Computed values

At the r²SCAN level, Co migration by the vacancy mechanism in MoC (P-6m2) (on C's site, paired with a vacancy of C, rich limits set by the pure elements or spontaneous vacancies, ignoring other compounds) (remark: this method missed its lab check; diffusion in real samples may be far faster) shows an activation energy of diffusion with equilibrium vacancies, Mo-rich of 3.55 eV and an activation energy of diffusion with equilibrium vacancies, C-rich of 3.98 eV.
According to r²SCAN, Ti migration by the vacancy mechanism in NiSi (Pnma) (on Ni's site, paired with a vacancy of Ni, axes b < a < c, rich limits set by the pure elements or spontaneous vacancies, ignoring other compounds) (remark: this method missed its lab check; an upper bound; diffusion in real samples may be far faster) has an activation energy of diffusion with equilibrium vacancies, Ni-rich of 3.95 eV and an activation energy of diffusion with equilibrium vacancies, Si-rich of 3.00 eV.